Formula, Space group, Case, Theory, Remark, Formation energy [eV]
CsLiTeCl₆, "P312, No. 149", "neutral point defect Vac_Cl, 27-atom cell, from the pure elements", DFT-HSE06, doubtful: it includes the strain energy of another functional's geometry, 1.6
K₂NaSbCl₆, "R3, No. 146", "neutral point defect Sb_Cl (site 1 of 2), 30-atom cell, from the pure elements", r2SCAN+D3(BJ), -, 3.6
W6PtNi, P4/mmm, "neutral Pt-on-W antisite (next to 4 Ni and 8 W), 32-atom cell, from the pure elements", DFT-r2SCAN, -, -0.9
Zr₈CN₇, "P4/mmm, No. 123", "neutral point defect Oᵢ, 32-atom cell, from the pure elements", DFT-PBEsol, -, 0.0
K₄CdBr₆, "R3̄c, No. 167", "neutral point defect Kᵢ, 44-atom cell, from the pure elements", DFT-PBEsol, -, 0.2
Mg₄CuGa, "C2/c, No. 15", "neutral point defect Mgᵢ, 24-atom cell, from the pure elements", DFT-PBEsol, -, 1.0
MgCrP₂O₇, "C2, No. 5", "neutral point defect Vac_O (site 4 of 4), 33-atom cell, from the pure elements", WC, doubtful: it includes the strain energy of another functional's geometry, 4.1
Tl₃SCl, "C2/m, No. 12", "neutral point defect Vac_Tl (next to 3 Cl and 1 S), 30-atom cell, from the pure elements", r2SCAN+SOC, doubtful: it includes the strain energy of another functional's geometry, 0.7
ZrPt3Se5Te3, P3m1, "neutral Se vacancy (site 3 of 5), 36-atom cell, from the pure elements", r2SCAN+rVV10, -, 2.0
HfCu8In3, P1, "neutral In vacancy (next to 12 Cu, 3 Hf and 1 In), 36-atom cell, from the pure elements", DFT-r2SCAN, -, 1.3
Y₆BiSe₅, "C2/m, No. 12", "neutral point defect Bᵢ, 36-atom cell, from the pure elements", DFT (LDA), doubtful: it includes the strain energy of another functional's geometry, 2.6
ICl, "Cm, No. 8", "neutral point defect I_Cl (1-fold site), 32-atom cell, I-rich", r2SCAN+D3(BJ), -, -0.5
ordered AlP₀.₂₅As₀.₇₅, "Pmn2₁, No. 31", "neutral point defect Vac_As (site 3 of 3), 32-atom cell, from the pure elements", DFT (LDA), doubtful: it includes the strain energy of another functional's geometry, 4.0
Ru₂Si, "C2/m, No. 12", "neutral point defect Vac_Ru (12-fold site), 36-atom cell, Si-rich", rMS-RPBEl, doubtful: it includes the strain energy of another functional's geometry, 2.1
Sr₃Mn₂FeO₉, "P3m1, No. 156", "neutral point defect Vac_Sr (site 2 of 3), 45-atom cell, from the pure elements", DFT-r2SCAN, -, 9.2
Pb₆S₄SeTe, "Cm, No. 8", "neutral point defect Vac_S (site 2 of 4), 36-atom cell, from the pure elements", DFT (LDA), doubtful: it includes the strain energy of another functional's geometry, 2.3
Rh₂Cu₅, "P1̄, No. 2", "neutral point defect Hᵢ, 28-atom cell, Cu-rich", optPBE-vdW, doubtful: it includes the strain energy of another functional's geometry, 0.3
Mg₃Pb₄Se₇, "C2/m, No. 12", "neutral point defect Vac_Mg (site 1 of 2), 42-atom cell, from the pure elements", DFT-HSE06, doubtful: it includes the strain energy of another functional's geometry, 3.6
InGaAl₂N₄, "Pm, No. 6", "neutral point defect Vac_Al (site 3 of 4), 32-atom cell, from the pure elements", DFT-HSE06, doubtful: it includes the strain energy of another functional's geometry, 8.9
InGa₅P₆, "R3, No. 146", "neutral point defect Pᵢ, 24-atom cell, from the pure elements", DFT-r2SCAN, -, 3.2
Zr₄Ru, "I4/m, No. 87", "neutral point defect Vac_Ru, 25-atom cell, Ru-rich", DFT-r2SCAN, -, 2.1
Zn₁₃Al₂, "R3̄m, No. 166", "neutral point defect Alᵢ, 30-atom cell, Al-rich", DFT (LDA), doubtful: it includes the strain energy of another functional's geometry, 0.3
Zr₃IrN, "Cmcm, No. 63", "neutral point defect Vac_Zr (14-fold site), 30-atom cell, from the pure elements", r2SCAN+SOC, -, 4.2
Ti6MoCu, I4/mmm, "neutral Mo vacancy, 32-atom cell, from the pure elements", DFT-HSE06, doubtful: it includes the strain energy of another functional's geometry, 1.2